Computed values

At the r2SCAN level, F at the Σ13 (510)[001] symmetric tilt grain boundary in bcc Mo (one solute atom per 0.76 nm²) (remark: not checked against measurements) shows a surface segregation energy from a substitutional site in bulk Mo, solute left at its as-cleaved site (negative if bound) of -5.65 eV.